crystal	space group	system	theory	result
tetragonal LiCo2SbSe4	I-42m, tetragonal	-0.5% isotropic strain within the (001) plane	DFT (r2SCAN)	average DOS within approximately ±0.2 eV of the Fermi level 0.816 states/eV per atom; strain energy Es 0.157 meV atom⁻¹; average of the two in-plane principal stresses (tension taken as positive) -0.237 GPa
hexagonal intermetallic SrCu3Al2	P6/mmm, hexagonal	-	DFT (r2SCAN)	average DOS within approximately ±0.2 eV of the Fermi level 0.514 states/eV per atom